Y3CuSiSe7 in P63, neutral Li interstitial, 24-atom cell / r2SCANh / theoretical HOMO-LUMO gap 0.000 eV / net spin magnetization integrated over the cell 1 Bohr magnetons / largest on-site spin moment 0.143 Bohr magnetons
H2MnPCO6 in C2/m, substitutional Si on the P site, 1 out of 4 / r2SCAN / net spin magnetization integrated over the cell 19 Bohr magnetons / largest on-site spin moment 4.303 Bohr magnetons
BaSrMgAs2 in Cmc2_1 / PET-MAD-S 1.6 (machine-learned potential) / Voigt–Reuss–Hill shear modulus 25.17 GPa / Young's modulus E in the Hill approximation 61.98 GPa / Voigt-Reuss-Hill Poisson ratio ν_VRH 0.231 / polycrystalline longitudinal sound velocity 4.076 km s⁻¹ / aggregate shear-wave velocity VS 2.410 km s⁻¹ / Debye temperature (elastic) 254.2 K
TmZnSn2 in P4/nmm, (101) surface, 4.0 Å film / PBEsol / surface energy γ 0.77 J/m2
HgS in Pmn21 / HSEsol / theoretical bandgap 1.29 eV [measured: HgS (α (trigonal)): band gap = 2.0 eV]
AuAg5 in P4/mmm, (101) surface, 11.2 Å film / r2SCAN+D3(BJ)+SOC / E_vac − EF 4.26 eV
KNa2PO3S in Cm, neutral K monovacancy, 32-atom supercell / PBEsol / net spin magnetization integrated over the cell 1 Bohr magnetons / largest on-site spin moment 0.130 Bohr magnetons
CsLi2H6N3 in Cmcm, substitutional P on the N site (5-fold site), 1 out of 12 / vdW-DF (remark: doubtful: it includes the strain energy of another functional's geometry) / ΔE_sub 0.91 eV
yttrium orthovanadate in I4_1/amd, substitutional As on the O site, 1 out of 24 / HSE06 / theoretical HOMO-LUMO gap 1.321 eV / net spin magnetization integrated over the cell 1 Bohr magnetons / largest on-site spin moment 0.377 Bohr magnetons
Pt3Ag (11-20) surface in R-3m, 8.3 Å thick / HSE06 / E_vac − EF 4.87 eV
Ge3Si2C in I-4m2 / PBEsol / N(E) within ~0.2 eV of EF 0.058 states/eV per atom / Voigt–Reuss–Hill shear modulus 63.75 GPa / Young's modulus E in the Hill approximation 157.2 GPa / second-order elastic constant C11 181.9 GPa / second-order elastic constant C12 45.19 GPa / second-order elastic constant C13 64.42 GPa
VSnO4 in I41md, (110) surface, 9.2 Å film / r2SCAN / N(E) within ~0.2 eV of EF 0.171 states/eV per atom / spin polarisation in the vicinity of the Fermi level 99.11 % / largest on-site spin moment 1.168 Bohr magnetons